ZrTaSi$_{2}$ (space group R$\bar{3}$m, No. 166); DFT (PBEsol) (remark: without LO-TO splitting); highest zone-center phonon frequency: 372 cm⁻¹